Computed values

Q: What does DFT-PBEsol give for NiCoCu$_{4}$Al$_{6}$ intermetallic (P2/m, no. 10)?
A: The volumetric mass density is 5.678 g/cc, the average nearest-neighbor distance is 2.470 Å, the lattice constant a is 4.790 Å, the b is 4.732 Å, the c is 6.888 Å and the ∠(a, c) of the conventional cell is 90.39 deg.

Q: What does DFT-PBEsol give for NbTaN$_{2}$ (niobium tantalum nitride) (P-6m2, no. 187) (P-6m2 order with 62% unlike pairs)?
A: The calculated band gap E$_{g}$ is 0.00 eV.

Task: estimate the PET-OMat-S (machine-learned potential) result for Fe$_{3}$CoPt$_{3}$ intermetallic (Cm, no. 8).
Answer: cell volume per atom 13.6 Å³/atom

Q: What does DFT (LDA) give for Ga$_{2}$TeSe (P3m1, no. 156)?
A: The heat of formation is -0.40 eV per atom.